Compound & Symmetry & System & Functional & Remark & Result \\
\hline
Mo5Si3 & I4/mcm & randomly placed Si atoms on Mo sites, 6.2 per 100 lattice sites, or 10% of the Mo sites, atoms at rest, averaged over directions & PBEsol + Kubo-Greenwood & not checked against measurements; may be somewhat high, as the method gives the perfect crystal a resistivity too & residual electrical resistivity 134 micro-ohm cm; residual resistivity per unit defect concentration 21 μΩ cm per % of sites \\
tetragonal (P42/nmc) Hf0.5Zr0.5O2 with Y on 12.5% of the cation sites and compensating vacancies on 3.12% of the O sites & - & clamped to the polar phase's (111) plane at -2% biaxial strain, in its own lowest orientation, one quasi-random Hf14Zr14Y4O62 cell & r2SCAN+rVV10 & - & mean Born charge of yttrium 3.97 e; mean Born charge of hafnium 5.23 e; mean Born charge of zirconium 5.34 e; mean Born charge of oxygen -2.64 e \\
bare W(110) surface & - & (tert-butylimido)tris(dimethylamido)tantalum adsorbed on a full inhibitor layer of butanethiol (bound by BuSH → C4H9* + S* + ½ H2; 2.7 per nm²), less one molecule per cell,, 1.48 nm² cell, gas at 10 Pa & transition-state theory on r2SCAN+rVV10 & not checked against measurements; the inhibitors move aside, over an unknown barrier; with estimated vibrations & log10 θ_eq of the intact molecule at 250 °C, neglecting reactions -8.7 \\
bixbyite In2O3 & Ia-3 & Ca on In's site, charge +1, spin 1, on the In site with 6 O at a mean 2.18 Å, about Ci symmetry, nucleus: O with 4 In at 2.12 to 2.25 Å, 2.73 Å from the atom with the most spin, mean of 2 alike & DD-PBE0 on HSE06 geometries & a lower, rearranged state exists & isotropic part of the ¹⁷O hyperfine tensor -3.20 MHz; electron–nuclear dipolar coupling constant T for ¹⁷O (A∥ = A_iso + 2T) -7.49 MHz; nuclear quadrupole coupling constant of ¹⁷O -2.52 MHz; N↑ − N↓ in the atom's Voronoi cell 0.084 electrons \\
gaseous ZrF4(NHMe2)⁻ & - & doublet, anion of: (dimethylamine)tetrafluorozirconium & ωB97X-D3(BJ) & the ion is at best metastable & zero-point vibrational energy 2.779 eV \\
o-Hf0.5Zr0.5O2(100) on a-SiO2 & - & Zr atom (bonded to 7 O at 1.97 to 2.54 Å; 2.2 Å from the defect's centre; 1.3 Å into the orthorhombic Hf0.5Zr0.5O2 from the interface) at an O vacancy (charge +2; 0.4 Å into the orthorhombic Hf0.5Zr0.5O2 from the interface) in a stack & HSE06 ΔSCF & atoms' shifts narrowly missed their lab check; one small model of the interface; the alloy is an ordered stand-in; atoms move off their sites & Zr 3d core-level shift relative to the same atom in the defect-free structure 0.73 eV \\
gas-phase reaction CH2I2 → CHI2 + H & - & - & a collision-limit estimate on CCSD(T)//PBE0-D3(BJ) & not checked against measurements & upper bound on log10(k∞/s⁻¹) at 200 °C -27.4; upper bound on log10(k∞/s⁻¹) at 300 °C -19.6; upper bound on log10(k∞/s⁻¹) at 400 °C -14.1 \\
missing W atom in an unsupported single layer of 2H-WS2 under an in-plane biaxial tensile strain of 2% & - & - & rev-vdW-DF2 & depends on the cell's size; not checked against measurements & formation energy of the neutral defect relative to bulk bcc W 6.20 eV; formation energy in charge state 0 with the chemical potentials at the W-rich limit 6.20 eV; formation energy in charge state 0 with the chemical potentials at the S-rich limit 3.75 eV \\
clean TiN(100) & - & reaction TiCl4 → TiCl3* + Cl* at a full inhibitor layer of bis(dimethylamino)dimethylsilane (bound by SiMe2(NMe2)2 → SiC4H12N* + C2H6N*; 1.1 per nm²), less one molecule per cell,, 1.78 nm² cell & optB88-vdW//r2SCAN+rVV10 & not checked against measurements; its electronic state is in doubt & TS energy relative to separated reactants -3.01 eV; barrier height measured from the adsorbed state 1.16 eV; inhibitor-induced shift in transition-state energy (inhibited minus uninhibited surface, each at its best site) -0.21 eV; energy of the adsorbed products relative to the separated reactants -3.21 eV \\
gas-phase dissociative ionization e⁻ + Zn(SiMe3)2 → Zn(SiMe3) + SiMe3⁺ + 2 e⁻ & - & - & B2GP-PLYP-D3(BJ)//ωB97X-D3(BJ) & not checked against measurements & thermochemical threshold E_th(0 K) 8.82 eV \\
gaseous CH3C(O)OSiH2NHSiH2NH2 & - & - & ωB97X-D3(BJ) & - & permanent dipole moment 2.27 D \\
single-layer GeSe with the SnS-type structure & - & at +2% strain along the zigzag axis with the other axis held, relaxed from a polar start & DFT-PBEsol & not checked against measurements & length of the armchair lattice vector 4.071 Å; zigzag lattice constant 4.022 Å; vertical distance between the topmost and bottommost atoms 2.62 Å; off-centre shift of the cations in the armchair direction 0.260 Å; 2D electric polarization in the plane of the sheet 277 pC/m; effective charge from the dipole moment per metal atom divided by its polar displacement 5.4 e \\
an isolated pair of neutral Li and W atoms & - & lowest electronic state found, relative to the separate atoms & scalar-relativistic LDA & not checked against measurements & two-body interaction energy at 0.4 Å separation 693.6 eV; two-body interaction energy at 0.45 Å separation 496.9 eV; two-body interaction energy at 0.5 Å separation 362.5 eV; two-body interaction energy at 0.6 Å separation 203.1 eV \\
fragmentation Ta(NH2)F2(a) → TaF2(a) + NH2(a) on (10-11)-oriented ε-TaN with nitrogen termination & - & - & rev-vdW-DF2 & this method puts whole depositions too far uphill & ΔE_r (each adsorbed species calculated separately) -0.25 eV \\
anion dissociation (TeI4⁻ → TeI3⁻ + I, gas phase) & - & - & ωB97M-V//ωB97X-D3(BJ) & not checked against measurements & ΔE of dissociation at 0 K 0.76 eV \\
amorphous SiO2 with 4.1 OH per nm² & - & etch step (*O)2SiF2 + HF(g) → (*O)SiF3 + *OH (HF breaking the Si-O back bond, with a neighbouring group of the surface as the proton's relay; once the site has reacted with 1 HF), at a site where one Si atom starts bonded to F at 1.57, F at 1.57, O at 1.61, O at 1.61 Å, 1.45 nm² cell & RPBE//r2SCAN+rVV10 & not checked against measurements; one patch of a glass that a learned potential made; one site of one small amorphous model; the surface is metastable, as it has a lower form & initial-state adsorption energy E_ads (negative values indicate binding) -0.40 eV; energy of the product relative to the separated reactants -0.39 eV \\